compound	case	functional	remark	result
gaseous TeMe(NHMe)⁺	doublet, cation of: methyl(methylamido)tellurium	ωB97X-D3(BJ)	-	ZPE 2.482 eV
gaseous IrF4⁺	triplet, cation of: iridium tetrafluoride	ωB97X-D3(BJ)	a ground state's spin is unsure	ZPE 0.269 eV; lowest harmonic vibrational frequency 135 cm^-1; highest normal-mode frequency (harmonic) 829 cm^-1